| Formula | Space group | Case | Functional | Density of states within about 0.4 eV of the Fermi level [states/eV per atom] |
|---|---|---|---|---|
| Ca6YSe8 | I4/mmm | Cd substituting for Ca, 1 in 12 | rev-vdW-DF2 | 0.407 |
| rutile-type iridium dioxide | - | Se replacing Ir, 12.5% Se | HSE06 | 0.335 |
| cubic ScPtPdIn | F-43m | - | HSEsol | 0.374 |
| trigonal ScNi2P2 | P-3m1 | neutral Ni monovacancy, 30-atom cell | PBEsol | 0.712 |